| formula | symmetry | functional | result |
|---|---|---|---|
| monoclinic BiCaLaO6Sr | No. 7 | r2SCAN+SOC | magnitude of the valence-band spin splitting 5 meV; spin-orbit-induced spin splitting in the conduction band 0.00 meV |
| trigonal F6KNaTi | No. 149 | r2SCAN+SOC | magnitude of the valence-band spin splitting 5 meV; spin-orbit-induced spin splitting in the conduction band 0.00 meV |
| monoclinic C3H6CdO6 | No. 15 | r2SCAN+SOC | magnitude of the valence-band spin splitting 0.00 meV; VB spin-splitting coefficient α 0.00 eV Å; spin-orbit-induced spin splitting in the conduction band 0.00 meV; conduction band spin splitting parameter α_c 0.00 eV Å |
| Na6SbO5I | F-43m | r2SCAN+SOC | magnitude of the valence-band spin splitting 23 meV; spin-orbit-induced spin splitting in the conduction band 0.00 meV |
| La2CuScSe5 | Cmc21 | r2SCAN+SOC | magnitude of the valence-band spin splitting 0.00 meV; VB spin-splitting coefficient α 0.12 eV Å; spin-orbit-induced spin splitting in the conduction band 6 meV; conduction band spin splitting parameter α_c 0.10 eV Å |
| C6H6OS4 | Cc | r2SCAN+SOC | magnitude of the valence-band spin splitting 0.00 meV; spin-orbit-induced spin splitting in the conduction band 0.00 meV |
| monoclinic O6PbV2 | No. 12 | r2SCAN+SOC | magnitude of the valence-band spin splitting 0.00 meV; VB spin-splitting coefficient α 0.00 eV Å; spin-orbit-induced spin splitting in the conduction band 0.00 meV; conduction band spin splitting parameter α_c 0.00 eV Å |
| monoclinic I2K2MoO12U | No. 14 | r2SCAN+SOC | magnitude of the valence-band spin splitting 0.00 meV; VB spin-splitting coefficient α 0.00 eV Å; spin-orbit-induced spin splitting in the conduction band 0.00 meV; conduction band spin splitting parameter α_c 0.00 eV Å |
| Ca2Pb3(AsO4)3Cl | P63/m | r2SCAN+SOC | magnitude of the valence-band spin splitting 0.00 meV; VB spin-splitting coefficient α 0.00 eV Å; spin-orbit-induced spin splitting in the conduction band 0.00 meV; conduction band spin splitting parameter α_c 0.00 eV Å |
| tetragonal LiPPdSe4 | No. 140 | r2SCAN+SOC | magnitude of the valence-band spin splitting 0.00 meV; VB spin-splitting coefficient α 0.00 eV Å; spin-orbit-induced spin splitting in the conduction band 0.00 meV; conduction band spin splitting parameter α_c 0.00 eV Å |
| orthorhombic AlAs3Sr3 | No. 64 | r2SCAN+SOC | magnitude of the valence-band spin splitting 0.00 meV; VB spin-splitting coefficient α 0.00 eV Å; spin-orbit-induced spin splitting in the conduction band 0.00 meV; conduction band spin splitting parameter α_c 0.00 eV Å |
| orthorhombic Cu3Te3Y | No. 58 | r2SCAN+SOC | magnitude of the valence-band spin splitting 0.00 meV; VB spin-splitting coefficient α 0.00 eV Å; spin-orbit-induced spin splitting in the conduction band 0.00 meV; conduction band spin splitting parameter α_c 0.00 eV Å |
| monoclinic Br2Cs3F6Sb | No. 12 | r2SCAN+SOC | magnitude of the valence-band spin splitting 0.00 meV; VB spin-splitting coefficient α 0.00 eV Å; spin-orbit-induced spin splitting in the conduction band 0.00 meV; conduction band spin splitting parameter α_c 0.00 eV Å |
| K2NaNpO5 | Immm | r2SCAN+SOC | magnitude of the valence-band spin splitting 0.00 meV; VB spin-splitting coefficient α 0.00 eV Å; spin-orbit-induced spin splitting in the conduction band 0.00 meV; conduction band spin splitting parameter α_c 0.00 eV Å |
| cubic K2S3Sn2 | No. 199 | r2SCAN+SOC | magnitude of the valence-band spin splitting 4 meV; VB spin-splitting coefficient α 0.19 eV Å; spin-orbit-induced spin splitting in the conduction band 59 meV; conduction band spin splitting parameter α_c 0.71 eV Å |
| monoclinic Ag4Cl6Pb | No. 8 | r2SCAN+SOC | magnitude of the valence-band spin splitting 37 meV; spin-orbit-induced spin splitting in the conduction band 16 meV; conduction band spin splitting parameter α_c 0.34 eV Å |
| monoclinic CdH2O7P2 | No. 15 | r2SCAN+SOC | magnitude of the valence-band spin splitting 0.00 meV; VB spin-splitting coefficient α 0.00 eV Å; spin-orbit-induced spin splitting in the conduction band 0.00 meV; conduction band spin splitting parameter α_c 0.00 eV Å |
| trigonal Br6HgKSb | No. 149 | r2SCAN+SOC | magnitude of the valence-band spin splitting 16 meV; VB spin-splitting coefficient α 0.10 eV Å; spin-orbit-induced spin splitting in the conduction band 0.00 meV |
| monoclinic LaNb3O9 | No. 5 | r2SCAN+SOC | magnitude of the valence-band spin splitting 0.00 meV; spin-orbit-induced spin splitting in the conduction band 23 meV |
| monoclinic AuLaS3Sr | No. 11 | r2SCAN+SOC | magnitude of the valence-band spin splitting 0.00 meV; VB spin-splitting coefficient α 0.00 eV Å; spin-orbit-induced spin splitting in the conduction band 0.00 meV; conduction band spin splitting parameter α_c 0.00 eV Å |
| triclinic C10H8N2O4S | No. 2 | r2SCAN+SOC | magnitude of the valence-band spin splitting 0.00 meV; VB spin-splitting coefficient α 0.00 eV Å; spin-orbit-induced spin splitting in the conduction band 0.00 meV; conduction band spin splitting parameter α_c 0.00 eV Å |
| monoclinic AgLaSe4Sr2 | No. 10 | r2SCAN+SOC | magnitude of the valence-band spin splitting 0.00 meV; VB spin-splitting coefficient α 0.00 eV Å; spin-orbit-induced spin splitting in the conduction band 0.00 meV; conduction band spin splitting parameter α_c 0.00 eV Å |
| rhombohedral C8H12FeK2N12 | No. 148 | r2SCAN+SOC | magnitude of the valence-band spin splitting 0.00 meV; VB spin-splitting coefficient α 0.00 eV Å; spin-orbit-induced spin splitting in the conduction band 0.00 meV; conduction band spin splitting parameter α_c 0.00 eV Å |
| monoclinic Ba2Bi2O2Te3 | No. 12 | r2SCAN+SOC | magnitude of the valence-band spin splitting 0.00 meV; VB spin-splitting coefficient α 0.00 eV Å; spin-orbit-induced spin splitting in the conduction band 0.00 meV; conduction band spin splitting parameter α_c 0.00 eV Å |
| triclinic C11H8BrNO3 | No. 2 | r2SCAN+SOC | magnitude of the valence-band spin splitting 0.00 meV; VB spin-splitting coefficient α 0.00 eV Å; spin-orbit-induced spin splitting in the conduction band 0.00 meV; conduction band spin splitting parameter α_c 0.00 eV Å |
| Rb2TiSi6O15 | Cc | r2SCAN+SOC | magnitude of the valence-band spin splitting 0.00 meV; spin-orbit-induced spin splitting in the conduction band 0.00 meV |
| triclinic C12H18N4O | No. 2 | r2SCAN+SOC | magnitude of the valence-band spin splitting 0.00 meV; VB spin-splitting coefficient α 0.00 eV Å; spin-orbit-induced spin splitting in the conduction band 0.00 meV; conduction band spin splitting parameter α_c 0.00 eV Å |
| monoclinic AlBr6Ir | No. 5 | r2SCAN+SOC | magnitude of the valence-band spin splitting 5 meV; VB spin-splitting coefficient α 0.10 eV Å; spin-orbit-induced spin splitting in the conduction band 0.00 meV |
| GeSi2As3 | C2/m | r2SCAN+SOC | magnitude of the valence-band spin splitting 0.00 meV; VB spin-splitting coefficient α 0.00 eV Å; spin-orbit-induced spin splitting in the conduction band 0.00 meV; conduction band spin splitting parameter α_c 0.00 eV Å |
| monoclinic K2PbTe6Th2 | No. 12 | r2SCAN+SOC | magnitude of the valence-band spin splitting 0.00 meV; VB spin-splitting coefficient α 0.00 eV Å; spin-orbit-induced spin splitting in the conduction band 0.00 meV; conduction band spin splitting parameter α_c 0.00 eV Å |
| rhombohedral Cs4La3S8Y | No. 166 | r2SCAN+SOC | magnitude of the valence-band spin splitting 0.00 meV; VB spin-splitting coefficient α 0.00 eV Å; spin-orbit-induced spin splitting in the conduction band 0.00 meV; conduction band spin splitting parameter α_c 0.00 eV Å |
| triclinic O14P4Rh2Sr | No. 2 | r2SCAN+SOC | magnitude of the valence-band spin splitting 0.00 meV; VB spin-splitting coefficient α 0.00 eV Å; spin-orbit-induced spin splitting in the conduction band 0.00 meV; conduction band spin splitting parameter α_c 0.00 eV Å |